First-principles data

At the PW6B95-D3(BJ)//ωB97X-D3(BJ) level, SiH2Cl2 + (CH3)2NNH2 → SiH2ClNHN(CH3)2 + HCl (gas-phase protonolysis) (remark: the same calculation in ωB97M-V missed its lab check on activation energies) shows an activation enthalpy at 298 K (from separated reactants, singlet path) of 34.4 kJ/mol. At the transition-state theory on r²SCAN+rVV10 level, the reaction O-H* + Hf(OtBu)4 → O-Hf(OtBu)3* + tBuOH (Hf(OtBu)4 = tetrakis(tert-butoxo)hafnium) at a full inhibitor layer of acetic acid (bound by AcOH + OH* → C2H3O2* + H2O; 3.4 per nm²), less one molecule per cell, on amorphous SiO2 surface bearing 4.1 OH groups per nm² (surface cell area 1.45 nm², p = 10 Pa) (remark: not checked against measurements; an unconfirmed saddle; one patch of a glass that a learned potential made; the slab has a lower form; with estimated vibrations) shows a Arrhenius activation energy of the reaction from the adsorbed state (250 °C) of 0.26 eV, a log10 of the prefactor of the reaction from the adsorbed state in s⁻¹ (250 °C) of 13.1, a log10 of the rate constant of the reaction from the adsorbed state in s⁻¹ (250 °C) of 10.6, a log10 of the reverse rate constant in s⁻¹ (250 °C) of 7.7 and a log10 of the reaction probability per collision (250 °C) of -2.0. At the r2SCAN level, an added indium atom in amorphous SiO2 of normal density made by bond switching (charge state +3, averaged over the lowest-energy site in each cell) (remark: the glass is a bond-switching model) shows a Bader charge of In of 2.07 e and a net spin moment of 0 μB. At the r2SCAN level, an O atom (neighbours Ga at 1.83 Å (which has 4 O), Zn at 1.90 Å (3 O), In at 2.07 Å (6 O); 2.95 Å from the defect) at an O vacancy holding one H (charge -1; as H on metal; the missing O was bonded to 2 Ga and 2 Zn; nearest metals Ga at 1.8 Å, Zn at 2.5 Å, Ga at 2.9 Å, In at 3.3 Å and Zn at 3.5 Å) in low-density a-InGaZnO4 model with ρ = 5.24 g·cm⁻³ (remark: not checked against measurements; a learned potential made the glass; it may ionize in a larger cell; metals trap two of the electrons, and in HSE06 such forms are almost never as stable as charge +1; includes a lasting rearrangement of the glass; without the cell's charged background, about 0.2 eV higher per unit of positive charge; with the core hole its sign may differ) shows an initial-state O 1s binding-energy shift (relative to its element's mean in the defect-free film) of -0.48 eV and an initial-state O 1s binding-energy shift (relative to the same atom without the defect) of -0.39 eV. At the r²SCAN+rVV10 level, HCl adsorbed on Si(100)-(2×1), with one Cl on each dimer atom (coverage 0.85 per nm², intact) (remark: not checked against measurements) shows an adsorption energy (negative if bound) of -0.16 eV. At the r²SCAN ΔSCF on r²SCAN+rVV10 geometries level, a surface Al atom (bonded to 6 Ni and 3 Al, and to O of the adsorbate; 0.1 Å above the adsorbate-free surface's top heavy atom) beside intact adsorbed COS on bare NiAl(110) (coverage 1.08 per nm²) (remark: its lab check passed, but had no case like this; its calibration, in a metal, may not carry over; at best metastable, as a reacted form is lower) shows a core-level Al 2p3/2 binding energy (from the Fermi level, calibrated to one measured line) of 72.98 eV. At the rev-vdW-DF2//r²SCAN+rVV10 level, the reaction [C2H5O]* + MoCl5 → Cl* + [C2H5O]MoCl4 at a full inhibitor layer of ethanol (bound by EtOH → C2H5O* + ½ H2; 6.7 per nm²) on bare TiN(100) (1.78 nm² cell) (remark: not checked against measurements; the separated products may be too high) shows a reaction energy (from the separated reactants to the separated products) of -0.58 eV. At the r²SCAN+rVV10 level, the band of the symmetric Ge-H stretch of GeH3 bonded to Ge (one mode per cell) at the reacting site after the step GeH4(g) → GeH3* + H* (at two bonded surface atoms (bare Ge and bare Ge)) on otherwise H-covered Ge(110) (1.4 nm² cell) (remark: the product may have lower forms) shows a mean length of the stretching bonds of 1.532 Å and a Cartesian force constant between the bond's two atoms (along the bond) of 15.6 eV/Å². At the HSE06 level, a Ge dangling bond (backed by three O) with added H near the interface of nitrided GeO2 on Ge(001) (d_int = 5.1 Å (in a-GeO2, from interface #1)) (remark: one site in one model; the defect moves or rebonds away from this site; a lower structure may be missing; not checked against measurements) shows a binding energy (positive if bound) relative to a free H atom (Fermi level at the VBM of Ge) of 3.20 eV and a binding energy (positive if bound) relative to a free H atom (Fermi level at mid-gap of Ge) of 3.53 eV. At the ωB97M-V//ωB97X-D3(BJ) level, gaseous NbF2Cl (name: chlorodifluoroniobium) (remark: not checked against measurements) shows a vertical ionization energy of 8.69 eV, an adiabatic ionization energy of 8.39 eV and a vertical electron affinity of 1.13 eV. According to RPA@PBEsol//r²SCAN+rVV10, AlCl3 adsorbed on bare bixbyite Y2O3(111) (coverage 0.52 per nm², intact) (remark: not checked against measurements; counts from the monomer, though the vapour can be largely dimers; at best metastable, as a reacted form is lower in r2SCAN+rVV10) has an adsorption energy (negative if bound) of -3.87 eV. At the r²SCAN+rVV10 level, the β-Si3N4(0001) surface bearing 6.0 OH and 6.0 NH per nm², with adsorbed CF4 (not dissociated, surface concentration 0.67E14 cm-2) (remark: the surface is metastable, as it has a lower form) shows a net Bader charge on the adsorbate of -0.01 e and a vacuum level shift on adsorption of -0.08 eV. According to RPBE + transition-state theory with r²SCAN vibrations, interstitial Ti in TiSi2 (space group Fddd) (with a the shortest axis and c the longest) (remark: the same calculation in r2SCAN missed its lab check on diffusion in compounds) has a log10 of the defect's own diffusion coefficient in cm²/s at 300 °C (along c) of -9.2. At the ωB97M(2) with measured sublimation enthalpies and rev-vdW-DF2's formation energy of the solid level, the reaction 3 Ir(EtCp)(cod)(g) + 5 SiH4(g) → Ir3Si5(s) + 3 cyclo[C(CHCH3)CHCHCHCH](g) + 3 CHCCCH(g) + 6 C2H2(g) + 41/2 H2(g) (cod: 1,5-cyclooctadiene) (remark: the same calculation in ωB97M-V missed its lab check) shows a reaction enthalpy at 298 K of 27.23 eV. At the PBEsol level, the open step along [11-2] on the (111) surface of NiSi2 (fluorite structure, unreconstructed, terrace ending in a whole Si-Ni-Si layer, one layer high, from the vicinal (132) surface with terraces 7.6 Å wide, second lowest-energy edge termination in PBEsol at midway chemical potentials, whose least coordinated atom is Si with 5 neighbours, with 1 more Si atom per period than the crystal and its terraces would have, mean over the Ni atoms with 7 neighbours within 2.80 Å) shows an outward displacement from the bulk site (normal to the vicinal surface) of -0.04 Å, a mean change in its bond lengths from the bulk of -0.2 % and a centre of its occupied d states (relative to the Fermi level) of -3.13 eV. According to PBEsol on r²SCAN+rVV10 geometries, BaZrO3 perovskite ((111)-oriented film under 0% biaxial strain, space group C2/m, pseudocubic setting with a ≤ b ≤ c) (remark: not checked against measurements; its symmetry isn't settled) has a mean Born effective charge of Ba along a of 2.74 e, a mean Born effective charge of Ba along b of 2.74 e, a mean Born effective charge of Ba along c of 2.76 e, a mean Born effective charge of Zr along a of 6.10 e, a mean Born effective charge of Zr along b of 6.10 e and a mean Born effective charge of Zr along c of 6.11 e.